{"compound": "inverse spinel NFO", "space_group": "Imma, #74", "system": "transition: Curie", "measured": "NiFe2O4 (Fd-3m): Curie temperature 858 K (ferrimagnetic)", "method": "HSE06 fit to orders, Monte Carlo", "Curie temperature by the fit to orders in HSE06 [K]": 675}
{"compound": "hexagonal Mn1 O4 Tl3", "space_group": "P6₃, #173", "system": "transition: Curie", "method": "HSE06 fit to orders, Monte Carlo", "Curie temperature by the fit to orders in HSE06 [K]": 1}